Calculated properties

DFT (r2SCAN) run on Ag2MgFe2S5 (Cm, no. 8) finished: total magnetic moment per atom = 0.00 μB per atom
DFT (r2SCAN) run on RbFeF3 (C2/m, no. 12) finished: total magnetic moment per atom = 0.40 μB per atom [observed: RbFeF3 (phase not stated): saturation moment per atom 0.103 μB (1.46 K, weak spontaneous moment)]
DFT (PBE) run on U3Fe3Sb4 (I-43d) finished: total magnetic moment per atom = 0.01 μB per atom
DFT (PBE) run on KAsF6 (Fm-3m, no. 225) finished: total magnetic moment per atom = 0.00 μB per atom
DFT (PBEsol) run on HoAg2Si2 (I4/mmm, no. 139) (remark: 4f moments left out) finished: total magnetic moment per atom = 0.00 μB per atom
r2SCAN+U run on Cs2CdNiF6 (Fm-3m) finished: total magnetic moment per atom = 0.00 μB per atom
DFT (r2SCAN) run on YMg2Cr3S8 (R-3m) finished: total magnetic moment per atom = 0.00 μB per atom
DFT (PBE) run on Ti4Mo2Al3 (P-31m, no. 162) finished: total magnetic moment per atom = 0.00 μB per atom
DFT (r2SCAN) run on URhPtGaGe (P4/nmm) finished: total magnetic moment per atom = 0.00 μB per atom
r2SCAN+U run on CoMn2OsO6 (P21/c, no. 14) finished: total magnetic moment per atom = 1.10 μB per atom
DFT (r2SCAN) run on SrCa2BiN (Pmma, no. 51) finished: total magnetic moment per atom = 0.00 μB per atom
DFT (r2SCAN) run on Ca2BiH (R-3m) finished: total magnetic moment per atom = 0.00 μB per atom
r2SCAN+rVV10 run on Lu2CI2 (P3m1, no. 156) finished: total magnetic moment per atom = 0.00 μB per atom
DFT (r2SCAN) run on Ba2CdO2S (R3m, no. 160) finished: total magnetic moment per atom = 0.00 μB per atom
DFT (PBE) run on MgPd2Al (Fm-3m, no. 225) finished: total magnetic moment per atom = 0.00 μB per atom
DFT (r2SCAN) run on YHSe (P-6m2, no. 187) finished: total magnetic moment per atom = 0.00 μB per atom